Calculated properties

Al5BN6 [P3m1]; PBEsol; lattice parameter a: 3.036 Å; c lattice constant: 14.66 Å; mass per unit volume: 3.261 g/cc; mean nearest-neighbor separation: 1.804 Å